hafnium dioxide [Pca2$_{1}$, no. 29], Al$_{\mathrm{Hf}}$-H$_{\mathrm{i}}$, charge +1, spin 1/2, about C1 symmetry, nucleus: Hf with 7 O at 2.08 to 2.28 Å, 3.46 Å from the atom with the most spin by r2SCAN on HSE06 geometries (remark: a lower, rearranged state exists; the electron may be partly the host's own; the isotropic part lacks core polarization) -> isotropic component of the ¹⁷⁷Hf hyperfine tensor -11.3 MHz, ¹⁷⁷Hf anisotropic hyperfine parameter b (A∥ = a + 2b) -0.29 MHz